Computed values

Al3GaO4 (C2) by r²SCANh (remark: doubtful: it includes the strain energy of another functional's geometry) => excess enthalpy over a mechanical mixture of Immm GaO and Immm AlO -31.84 meV/atom